Calculated properties

According to SevenNet-l3i5 (machine-learned potential), barium strontium hafnium oxide (Ba$_2$SrHf$_3$O$_9$) [P4/mmm, No. 123] has a volume of 14.6 Å³ per atom. According to PBEsol, half-Heusler HoNiSb has a formation energy of -0.84 eV per atom. At the rSCAN level, a free-standing 2D crystal of hafnium zirconium tin selenide (HfZrSn$_2$Se$_8$) (biaxial in-plane strain ε = -1.5%) (remark: doubtful) shows a density of states within about 0.2 eV of the Fermi level of 0.144 states/eV per atom. According to PBE, Bi$_3$In$_3$SbTl [Amm2, No. 38] (under biaxial strain of +3% in the (001) plane) has a volume of 31.4 Å³ per atom. According to MACE-MPA-0 (machine-learned potential), cadmium zinc scandium oxide (CdZnSc$_4$O$_8$) [F-43m, No. 216] (remark: without LO-TO splitting) has a highest zone-center phonon frequency of 622 cm⁻¹. According to MACE-MPA-0 (machine-learned potential), As$_3$In$_8$P$_2$Sb$_3$ [P3m1, No. 156] has a shear modulus (Hill average) of 19.62 GPa, a Young's modulus (Hill average) of 51.82 GPa, an elastic constant C11 of 73.88 GPa, an elastic constant C12 of 38.99 GPa, an elastic constant C13 of 29.33 GPa and an elastic constant C33 of 90.53 GPa. Measurements on Ge3N4 (phase not stated) find a formation enthalpy of -65.3 kJ/mol (298 K). According to PET-OMat-S+D3(BJ) (machine-learned potential), α-Ge$_3$N$_4$ has a formation energy of -0.20 eV per atom. According to r²SCAN, TaNb2C3 [Immm] (on the lattice of TaNb2N3) has a mean distance to the nearest neighbour of 2.196 Å and a mean distance from the C site to its 6 nearest neighbours of 2.206 Å. According to PBE, zirconium arsenide (ZrAs$_2$) [Pnma, No. 62] has a density of states within about 0.4 eV of the Fermi level of 0.193 states/eV per atom. According to PET-MAD-S 1.6 (machine-learned potential), wurtzite GeSi [P6$_3$mc, No. 186] has a shear modulus (Hill average) of 49.00 GPa, a Young's modulus (Hill average) of 122.1 GPa, an energy relative to the P-6m2 structure of 4.05 meV/atom, a Poisson's ratio (Hill average) of 0.246, a Vickers hardness (empirical estimate) of 7.400 GPa and a longitudinal speed of sound in a polycrystal of 6.104 km/s. When unstrained AuCu3 (Pm-3m) is measured, the Debye temperature is 284 K. At the PW91 level, L12 AuCu$_3$ (at the lattice parameters of PdCu$_3$) shows a Poisson's ratio (Hill average) of 0.370, a longitudinal speed of sound in a polycrystal of 4.819 km/s, a transverse speed of sound in a polycrystal of 2.189 km/s and an elastic Debye temperature of 314.6 K. At the LDA level, yttrium scandium indium nitride (YSc$_2$InN$_4$) [I-4m2, No. 119] (remark: without LO-TO splitting) shows a highest zone-center phonon frequency of 522 cm⁻¹.